* sinoite (N2OSi2), Va_Si-Va_N associate: PBE0 (remark: v_N–v_Si(-1) can rearrange into a lower defect; v_N–v_Si can rearrange into a lower defect; v_N can rearrange into a lower defect; the host may rearrange around v_Si(-2); v_Si can rearrange into a lower defect) association energy (positive means attraction) for (Va_N-Va_Si)^{-} formed from Va_N^{+} + Va_Si^{2-} 5.16 eV